First-principles data

Compound & Space group & System & Method & Density of states within about 0.4 eV of the Fermi level [states/eV per atom] \\
\hline
Sr3Ag2In9 & C2/m & - & EV93 & 0.293 \\
Ti10CuSb5 & C2 & neutral point defect Va_Ti (6-fold site), 32 atoms/cell & DFT-PBEsol & 1.052 \\